Computed values

pristine Mo(110), reaction [C6H17N2Si]* + Mo(CO)6 → [C6H17N2Si]Mo(CO)5* + CO at a full inhibitor layer of bis(dimethylamino)dimethylsilane (bound by SiMe2(NMe2)2 → SiC6H17N2* + ½ H2; 2.0 per nm²), 1.54 nm² periodic slab model / rev-vdW-DF2//r2SCAN+rVV10 (remark: not checked against measurements; other bonds change too) / ΔE, separated reactants → adsorbed products: 0.33 eV / ΔE_rxn (separated reactants → separated products): 0.49 eV
c-[C(C(C)(CH3))CHCHC(CO)CHCH]* + O* → c-[C(C(C)(CH2))CHCHC(CO)CHCH]* + OH* on Ru(10-11) / RPBE//rev-vdW-DF2 (remark: not checked against measurements) / ΔrE for separately adsorbed species: 0.54 eV
the reaction cyclo[CCHCHCHCHCH]* → CHCHCHCHCHC* on Si-terminated tetragonal MoSi2(112) / r2SCAN+rVV10//rev-vdW-DF2 (remark: not checked against measurements) / ΔrE for separately adsorbed species: 0.70 eV
a-SiC:H with 42 at.% H (modeled as Si40C44H60), reaction Si-H + H2 → Si-H + H2 of one molecule with one Si-H bond, for one representative 1.48 Å bond, attacked Si with Si–H 1.48 Å and Si–C 1.85, 1.87 and 1.89 Å, leaving H bonded to 1 Si / PBE0-D3(BJ) on r2SCAN+rVV10 geometries (remark: the same calculation in r2SCAN+rVV10 missed its lab check on reaction energies; the glass is a bond-switching model; an exchange, so it measures only a rearrangement of the glass) / reaction energy E_rxn (w.r.t. the isolated molecule and bare glass, by-product outgassed, negative if downhill): 0.00 eV
Ir(111) with 5.9×10¹⁴ Cl/cm² on its terrace, etch step *IrCl3 + *Cl → IrCl4(g) (the Ir is an adatom, and takes Cl from the terrace), in-plane supercell area: 1.02 nm2 / RPBE//r2SCAN+rVV10 (remark: not checked against measurements; the open-shell product is less sure) / ΔEr for forming the separated products: 1.87 eV / desorption energy of the product molecule: 1.29 eV / E_des of the product from its lowest-energy adsorbed state found: 1.57 eV
H-terminated Si(110) (one H per surface Si atom), etch step (*Si)(*SiH)SiCl2 → the surface without it + SiCl2(g) (SiCl2 leaving; once the site has reacted with 1 HCl), lateral cell size: 1.25 nm² / HSE06-D3(BJ)//r2SCAN+rVV10 with a ωB97M-V cluster correction (remark: r2SCAN+rVV10 missed its lab check on desorption) / net energy change of the reaction ending in isolated products: 1.38 eV / desorption energy E_des of the volatile product: 0.38 eV
surface reaction cyclo[CH(SiCl)CHCHCHCH](ads) → Cp(ads) + SiCl(ads) on Si-terminated PtSi(011) in the b < a < c setting / RPBE//rev-vdW-DF2 (remark: not checked against measurements) / ΔrE for separately adsorbed species: 0.27 eV
reaction Al(CH3CH(CH2)CH3)2(CH3CH(CH3)O)* → Al(CH3CH(CH2)CH3)(CH3CH(CH3)O)* + CH3CH(CH2)CH3* on Al-terminated γ-TiAl(110) / r2SCAN+rVV10//rev-vdW-DF2 (remark: this method puts whole depositions too far uphill; the slab's lower magnetic state isn't used) / ΔrE for separately adsorbed species: -0.05 eV
reaction IrF6* + AlI2* → IrF5* + AlFI2* on the Al/Ir-terminated IrAl(110) surface / optB88-vdW//rev-vdW-DF2 (remark: this method puts whole depositions too far uphill; the surface itself rearranges) / ΔrE for separately adsorbed species: -3.33 eV
decomposition of surface-bound CH2CHCCHCHCHC to surface-bound CHCHCCHCHCHC and hydrogen adatom on Rh(111) / optB88-vdW//rev-vdW-DF2 (remark: not checked against measurements) / ΔrE for separately adsorbed species: -0.03 eV
dissociation of adsorbed RuCl2(CO) into RuCl(CO)* and Cl* on Al-terminated RuAl(100) / rev-vdW-DF2 (remark: this method puts whole depositions too far uphill) / ΔrE for separately adsorbed species: -0.17 eV
amorphous HfO2 with 6.7 OH per nm², reaction O-H* + HfCp2Cl2 → O-Hf(C5H5)2Cl* + HCl (HfCp2Cl2 = dichlorobis(cyclopentadienyl)hafnium) at a full inhibitor layer of acetic acid (bound by AcOH + OH* → C2H3O2* + H2O; 6.7 per nm²), less one molecule per cell,, 1.19 nm² cell / optB88-vdW//r2SCAN+rVV10 (remark: not checked against measurements; a surface atom is drawn up, over an unknown barrier; one patch of a glass that a learned potential made) / ΔE, separated reactants → adsorbed products: -0.20 eV / ΔE_rxn (separated reactants → separated products): 0.14 eV